First-principles data

Rb2CdZn2O4 (space group C2/m); r²SCAN; formation energy -1.44 eV/atom
NiCuSn6 (space group R-3); HSE (remark: doubtful: it includes the strain energy of another functional's geometry); formation energy 0.06 eV/atom
Ta2AuAl (space group P4/mmm); GGA-PBEsol; formation energy -0.18 eV/atom
Cu2GeSSe2 (space group Imm2); PET-MAD-S 1.6 (machine-learned potential); formation energy -0.32 eV/atom
Ca3SiO (space group Imma); MS1; formation energy -1.49 eV/atom
TaWMoSe6 (space group Cm); HSE06+D3(BJ) (remark: doubtful: it includes the strain energy of another functional's geometry); formation energy -0.75 eV/atom
Sc4NiCu2Ga (space group R-3m); PET-OMat-S (machine-learned potential); formation energy -0.43 eV/atom
Os2PO5 (space group I41/amd); N12 (remark: doubtful: it includes the strain energy of another functional's geometry); formation energy -0.88 eV/atom
V2CdCl6 (space group C2/m); rVV10 (remark: not the ground state); formation energy -1.33 eV/atom
CaCu2Si (space group P63/mmc); LDA (remark: doubtful: it includes the strain energy of another functional's geometry); formation energy -0.35 eV/atom
RuCo2CuAl4 (space group I4/mmm); HSE (remark: doubtful: it includes the strain energy of another functional's geometry); formation energy -0.52 eV/atom
ScZrSe3 (space group P-6c2); mBEEF; formation energy -1.60 eV/atom
PtAu15 (space group P-6m2); r²SCAN-L (remark: doubtful: it includes the strain energy of another functional's geometry); formation energy 0.02 eV/atom
IrNi2Sb6 (space group P-31m); MACE-MPA-0 (machine-learned potential); formation energy -0.21 eV/atom
WCoNi2 (space group I4/mmm); HSE (remark: doubtful: it includes the strain energy of another functional's geometry); formation energy 0.26 eV/atom
Y2Fe2CSi2 (space group C2/m); HSE; formation energy -0.37 eV/atom
TaPt4Zn3 (space group P4/mmm); r²SCAN+SOC; formation energy -0.62 eV/atom
ZnPS3 (space group R-3); rVV10; formation energy -0.52 eV/atom
Ba2Pt3 (space group Cmce); AM05 (remark: doubtful: it includes the strain energy of another functional's geometry); formation energy -0.75 eV/atom
NaSnBr3 (space group Cmc21), 2D slab, 1 monolayer; r²SCAN+rVV10; formation energy -1.33 eV/atom
Sc2MnMoO6 (space group R3); r²SCAN; formation energy -2.90 eV/atom
Au5Ag (space group Cmmm); HSE (remark: doubtful: it includes the strain energy of another functional's geometry); formation energy -0.03 eV/atom
AlSb (space group Cm); WC (remark: doubtful: it includes the strain energy of another functional's geometry); formation energy 0.14 eV/atom [expt.: AlSb (cubic, F-43m): formation enthalpy -50.2 kJ/mol, or -0.26 eV/atom (298 K)]
MgHgZn2S4 (space group R3m); GGA-PBEsol; formation energy -0.79 eV/atom